Calculated properties

ωB97M-V//ωB97X-D3(BJ) gives the gas-phase dissociation AlMeF2⁺ → AlMeF + F⁺ (remark: not checked against measurements) a dissociation energy at 0 K of 13.50 eV.
r2SCAN meta-GGA gives B at the Σ9 (221)[1-10] symmetric tilt grain boundary in fcc Rh (most stable interstitial site, one solute atom per 0.87 nm²) (remark: this method missed its lab check) a segregation energy from an interstitial site in bulk Rh (negative if bound) of -1.08 eV.
ωB97M-V//ωB97X-D3(BJ) gives the gas-phase electron-impact dissociative ionization e + XeF2 → XeF⁺ + F + 2e (remark: not checked against measurements) a thermochemical threshold energy at 0 K of 12.73 eV.
HSE06 hybrid DFT predicts that Ti on Zr's site in HfZrO4 in P21 (an ordered alloy) (remark: this method missed its lab check) has a lowest stable charge of -2 e.
RPBE on r2SCAN geometries predicts that Mo interstitial migration in tantalum carbide in Fm-3m, no. 225 (remark: not checked against measurements) has a migration barrier (in all three dimensions) of 0.52 eV and a solution energy at the highest saddle (against bulk Mo) of 10.91 eV.
DD-RSH-CAM gives P on Ta's site in B-Ta2O5 in C2/c (remark: this charge state isn't settled) a distance from the P atom to its nearest neighbour, O (charge -2) of 1.58 Å and a displacement of the P atom from the lattice site (charge -2) of 0.48 Å.
ωB97M-V/SMD//B3LYP-D4 predicts that the intermediate formed during Si–O scission of Si(OH)2F-OSiH3 (SiO2 model cluster) by OH⁻ in water (1 further explicit water, etchant at 1 mol/L, associative path; at this point: adduct) has a Si-O Wiberg bond order (bond to the leaving group) of 0.52, an intrinsic atomic orbital charge on the central Si of 1.90 e and an intrinsic atomic orbital charge on the leaving O of -1.02 e.
r2SCAN on r2SCAN+rVV10 geometries gives a C atom (in CO2; bonded to 2 O, and to O of the surface) of reacted CO2 (turned into CHO3 (with OH from the slab, on Al)) on OH-terminated amorphous Al2O3 (7.2 OH nm⁻²) (0.90 nm⁻² coverage) (remark: one small patch, and a learned potential made the glass; the surface is metastable, as it has a lower form; other products may be lower; less sure, as electrons probably drifted into a level that the hole pulls down) a Bader charge of C (with the core hole, counting its charge) of 0.99 e and an adsorbate's gain of Bader electrons with the core hole (which overstates the charge transfer) of 0.79.
HSE06 on r2SCAN geometries gives an O atom (bonded to 2 Ga and 1 Zn; 3.48 Å from the defect) at interstitial H (charge -1; as a hydroxyl; nearest metals Zn at 2.3 Å, Zn at 2.4 Å, Ga at 2.5 Å, In at 2.7 Å and In at 3.0 Å) in amorphous In-Ga-Zn oxide (In:Ga:Zn = 1:2:1) (remark: such values missed their lab check; a learned potential made the glass; metals trap two of the electrons, and in HSE06 such forms are almost never as stable as charge +1) a quadrupole coupling C_Q of ¹⁷O of 5.43 MHz.
transition-state theory on HSE06-D3(BJ)//r2SCAN+rVV10 gives bis(ethylcyclopentadienyl)ruthenium adsorbed on a full inhibitor layer of CF3COOH (bound by CF3COOH + OH* → C2O2F3* + H2O; 3.4 per nm²) on amorphous SiO2 surface with an OH density of 4.1 nm⁻² (surface cell area 1.45 nm²) (remark: not checked against measurements; crowded by its periodic images; one patch of a glass that a learned potential made; the slab has a lower form; with estimated vibrations) a Arrhenius activation energy of molecular desorption (250 °C) of 0.57 eV, a log10 of the rate constant of molecular desorption in s⁻¹ (150 °C) of 11.5 and a log10 of the rate constant of molecular desorption in s⁻¹ (250 °C) of 12.8.
LC-ωPBE-D3(BJ)/SMD//B3LYP-D4 predicts that the aqueous cleavage of the Si-N bond of Si(SiH3)(NH2)2-NHSiH3 (a cluster model of silicon-rich nitride) by F⁻ (3 further explicit waters, etchant at 1 mol/L, associative path) (remark: this method missed its lab check) has a Gibbs energy of the reactant complex relative to the separated reactants (25 °C) of 28.2 kJ/mol, a Gibbs energy of the first transition state relative to the separated reactants (Si-F forms, 25 °C) of 65.9 kJ/mol, a Gibbs energy of the first intermediate relative to the separated reactants (adduct, 25 °C) of 46.6 kJ/mol, a Gibbs energy of the second intermediate relative to the separated reactants (adduct, 25 °C) of 68.9 kJ/mol and a Gibbs energy of the product complex relative to the separated reactants (25 °C) of 23.8 kJ/mol.
transition-state theory on optB88-vdW//r2SCAN+rVV10 gives tricarbonyl(trimethylenemethane)ruthenium adsorbed on a full inhibitor layer of butyltrihydroxysilane (bound by Si(nBu)(OH)3 → SiC4H11O3* + ½ H2; 5.6 per nm²) on bare TiN(100) (1.78 nm² cell, gas at 10 Pa) (remark: not checked against measurements; its electronic state is in doubt; with estimated vibrations) a log10 of the equilibrium fractional coverage by the intact molecule, ignoring reactions (250 °C) of -9.8.
r2SCAN+rVV10//rev-vdW-DF2 predicts that the reaction Ru(C2H5)Cp(CO)2* + O* → Ru(CH3CH)Cp(CO)2* + OH* on Ru(0001) precovered with 7.5 O per nm² (supercell area of 1.59 nm²) (remark: the same calculation in rev-vdW-DF2 missed its lab check on clean surfaces' barriers; an adsorbed state may be short-lived) has an activation barrier from the separately adsorbed reactants of 1.16 eV.
ωB97M-V/C-PCM//B3LYP-D4 predicts that the wet-etch step in which H3PO4 in water breaks the Si-Ge bond of the SiGe cluster model Si(GeH3)(OH)2-GeH3 (plus 3 explicit H2O, etchant conc. 1 M, proceeding associatively) (remark: this method missed its lab check; in ωB97M-V/SMD it lies below a neighboring minimum, so is no barrier from that side) has a Gibbs energy of the third transition state relative to the separated reactants (H transfer, 25 °C) of 60.4 kJ/mol.
r2SCAN+rVV10 gives a freestanding (011)-oriented HfO2 thin film 12 cation layers thick, cut from the ferroelectric orthorhombic Pca2_1 phase (c as the polar axis, 1×2 slab, 1 O²⁻ removed from the negative side and placed on the positive side in each 74 Å² cell) (remark: not checked against measurements) a spacing between cation layers 7 and 8 (counted from the polarization's positive face) of 1.769 Å, a spacing between cation layers 8 and 9 (counted from the polarization's positive face) of 1.790 Å, a spacing between cation layers 9 and 10 (counted from the polarization's positive face) of 1.755 Å, a spacing between cation layers 10 and 11 (counted from the polarization's positive face) of 1.865 Å and a spacing between cation layers 11 and 12 (counted from the polarization's positive face) of 1.605 Å.
PBE0-D3(BJ) gives the gas-phase reaction AlH2(NMe2) → AlH3 + MeN=CH2 (remark: not checked against measurements) a reaction enthalpy at 298 K of 200.8 kJ/mol and a reaction entropy at 298 K and 1 bar of 155 J/(mol K).
B2GP-PLYP-D3(BJ)//ωB97X-D3(BJ) predicts that dissociative electron capture by gaseous SiH2BrI to give SiH2I⁻ and atomic bromine (remark: not checked against measurements) has a thermochemical threshold energy at 0 K of 1.75 eV.
r2SCAN meta-GGA gives Mg-doped wurtzite ZnO with Mg on 16.7% of cation sites ((0001) epitaxial film, biaxial strain of +3%, alloy modelled by one Zn40Mg8O48 SQS, spatially uniform P reversal passing through hexagonal BN-like layers) a spontaneous polarization (half the charge switched along c) of 70.4 μC/cm².
a collision-limit estimate on r2SCAN-D4//PBE0-D3(BJ) predicts that the gas-phase reaction IrI2 → IrI + I (remark: not checked against measurements; spin-orbit coupling is treated only roughly) has a log10 of an upper bound on the high-pressure rate constant in s⁻¹ (200 °C) of -16.5, a log10 of an upper bound on the high-pressure rate constant in s⁻¹ (300 °C) of -10.7 and a log10 of an upper bound on the high-pressure rate constant in s⁻¹ (400 °C) of -6.6.
ωB97M-V//ωB97X-D3(BJ) gives gaseous TiCl2(NH2)⁺ (cation of: amidodichlorotitanium) a ground-state spin multiplicity of 1.
RPBE//rev-vdW-DF2 gives an adsorbate layer of SiCl on NiSi2(111) with Si termination (supercell area of 1.15 nm²) (remark: not checked against measurements; the surface itself rearranges) a mean formation energy per adsorbate (6.9 per nm², against SiH4(g), HCl(g) and H2(g)) of -0.59 eV and a mean formation energy per adsorbate (7.8 per nm², against SiH4(g), HCl(g) and H2(g)) of -0.53 eV.
r2SCAN+rVV10 gives the reaction N-H* + SnCl4 → N-SnCl3* + HCl on amorphous Si3N4 with 4.3 NH2 and 4.3 NH per 100 Å² of surface (surface cell area 1.16 nm²) (remark: this method missed its lab check on barriers; its edge-sharing tetrahedra may be unusually reactive; one patch of a glass that a learned potential made; the saddle may be that of another motion; the slab has a lower form) an activation barrier (from the adsorbed state) of 0.75 eV, a transition-state energy (relative to the separated reactants) of -0.86 eV and a largest barrier from a minimum on the path itself of 0.92 eV.
PBE0-D3(BJ)/SMD//B3LYP-D4 gives the aqueous cleavage of the Sn-O bond of Sn(OH)3-OSn(OH)2CH3 (a cluster model of a tin-oxo resist) by HF with H3O⁺ (with 3 extra waters treated explicitly, 1 mol L⁻¹ preassembled etchant, metal first coordinates the incoming group) (remark: this method missed its lab check; includes the metal's uptake of water; the metal may hold too few waters; forms with a further bridge, which can be much lower, were left out) a Gibbs energy of the reactant complex relative to the separated reactants (25 °C) of -76.7 kJ/mol, a Gibbs energy of the first transition state relative to the separated reactants (Sn-F forms, 25 °C) of -34.9 kJ/mol, a Gibbs energy of the first intermediate relative to the separated reactants (with the bond whole and a new group other than water on the metal, 25 °C) of -87.8 kJ/mol, a Gibbs energy of the second transition state relative to the separated reactants (2 H transfers, 25 °C) of -74.3 kJ/mol, a Gibbs energy of the second intermediate relative to the separated reactants (with the bond whole and a new group other than water on the metal, 25 °C) of -96.0 kJ/mol and a Gibbs energy of the third transition state relative to the separated reactants (Sn-O breaks, 25 °C) of -63.8 kJ/mol.
r2SCAN meta-GGA predicts that O on P's site in zinc-blende InP in F-43m (net spin 0 μB at charge +1 and 1 μB at charge 0) (remark: such barriers missed their lab check, and real ones can be far lower) has a classical capture barrier from the configuration-coordinate curves (electron capture at charge +1) of 0.01 eV, a Marcus capture barrier (electron capture at charge +1) of 0.01 eV, a classical capture barrier from the configuration-coordinate curves (hole capture at charge 0) of 1.49 eV and a Marcus capture barrier (hole capture at charge 0) of 1.32 eV.
r2SCAN meta-GGA predicts that a Si dangling bond (backed by three N) with added S near the interface of SiO2 on Si3N4 (2.0 Å into the a-Si3N4 from interface 1) (remark: one site in one model; the site was built around H, so may be tight; a lower structure may be missing; not checked against measurements) has a binding energy (positive if bound) relative to a free S atom (charge 0 before and after) of 3.93 eV, a binding energy (positive if bound) relative to a free S atom (charge -1 before and after) of 5.27 eV, a binding energy (positive if bound) relative to a free S atom (Fermi level at mid-gap of amorphous Si3N4) of 4.84 eV and a binding energy (positive if bound) relative to a free S atom (Fermi level at the CBM of amorphous Si3N4) of 5.27 eV.
B3LYP-D4/C-PCM with 12 explicit outer waters gives [Fe(C3H2O4)(H2O)4](aq) (octahedral, quintet, ligand bound by 2 carboxyl O; ligand, in any protonation state: malonate) a mean bond length from Fe to the ligand's carboxyl O of 2.106 Å, a mean bond length from Fe to water of 2.186 Å, a number of hydrogen bonds donated to the outer waters of 8 and a number of hydrogen bonds accepted from the outer waters of 5.
r2SCAN meta-GGA predicts that vacancy-trapped oxygen in osmium in P63/mmc, no. 194 (O in 3-fold Os coordination) (remark: rough, from a coarse k-mesh) has a relaxation volume of 0.0 Å³.
rev-vdW-DF2 gives CH3CHO adsorbed on Al/Rh-terminated RhAl(110) a zero-point energy change on adsorption of 0.05 eV, a net Bader charge on the adsorbate of -0.79 e, a work function change on adsorption (one adsorbate per 1.01 nm²) of -0.31 eV and a highest harmonic wavenumber of the adsorbate of 3024 cm-1.
LAK on r2SCAN geometries gives Sb-substituted SiGe (F-43m, 3.12% Sb occupancy on the Si site, 7.3×10²⁰ cm⁻³) (ordered alloy, periodically repeated neutral dopants, lattice constants fixed at the undoped r2SCAN values, no SOC) (remark: not checked against measurements) a shift of the valence band edge on doping (aligned at the host's cores) of -0.039 eV, a spectral weight kept by the valence band edge of 99 %, a share of the valence band edge on Sb of 2.9 %, a shift of the conduction band edge on doping (aligned at the host's cores) of -0.058 eV, a spectral weight kept by the conduction band edge of 98 % and a share of the conduction band edge on Sb of 4.9 %.
r2SCAN meta-GGA gives an In atom (neighbours O at 2.11, 2.14, 2.15, 2.27 and 2.53 Å; H at 1.87 Å; nearest metal Zn at 2.95 Å; 1.87 Å from the defect) at an O vacancy holding one H (charge 0; as H on metal; the missing O was bonded to 2 In, 1 Ga and 1 Zn; nearest metals Zn at 1.9 Å, Ga at 2.0 Å, In at 2.1 Å, In at 2.2 Å and Ga at 3.7 Å) in a-InGaZnO (In:Ga:Zn = 3:1:2) (remark: a learned potential made the glass; it may ionize in a larger cell; this form is never the stable one in HSE06) a net s spin on the atom (in its PAW sphere) of 0.009 electrons, a net p spin on the atom (in its PAW sphere) of 0.009 electrons and a net d spin on the atom (in its PAW sphere) of 0.003 electrons.
ωB97M-V//r2SCAN+rVV10 predicts that the reaction Zr(tfac)* + 3 F* → Zr vacancy + ZrF3(tfac)(g) (tfac = trifluoroacetylacetonate) at a top Zr atom (originally bonded to 6 F) on beta-ZrF4 (100) (1.54 nm² supercell) (remark: not checked against measurements) has a desorption energy of the etch product of 4.24 eV.
PBEsol on rescaled r2SCAN geometries predicts that H trapped at a vacancy of Si in NiSi in Pnma (remark: not checked against measurements) has a log10 of the vacancies per host atom needed to trap half of the H (100 °C) of -16.3, a log10 of the vacancies per host atom needed to trap half of the H (400 °C) of -9.2 and a log10 of the vacancies per host atom needed to trap half of the H (800 °C) of -5.9.